Computed values

Q: What does r2SCAN meta-GGA give for LaSc2AlO6 in Pmn21?
A: The computed smallest direct gap is 4.138 eV.

Task: estimate the DFT (PBEsol) result for TaNiGeSi in Pm.
Answer: mean distance from the Ta site to its 12 nearest neighbours 2.821 Å

Task: estimate the DFT (PBEsol) result for TaNbP2 in Imm2 (+1% (010) biaxial strain).
Answer: volume 16 Å³ per atom

Q: What does DFT (PBEsol) give for AgAlZr2O6 in P4/mmm (with the lattice vectors of AgAlTi2O6)?
A: The computed band gap is 0.0 eV.